Computed values

| Crystal | Space group | Case | Theory | Remark | Result |
|---|---|---|---|---|---|
| CuAu-ordered GaSb0.5As0.5 | P-4m2 | -1.6% biaxial strain in the (100) plane | PET-OMat-S (machine-learned potential) | without LO-TO splitting | highest Γ-point phonon frequency 240 cm⁻¹ |
| ScGaAl2N4 | P4/mmm | - | PET-OMat-S (machine-learned potential) | - | Hill-averaged shear modulus GH 156.6 GPa; E_Hill 377.6 GPa; elastic tensor component C11 437.5 GPa; elastic tensor component C12 34.53 GPa; elastic tensor component C13 154.0 GPa; elastic tensor component C33 369.5 GPa |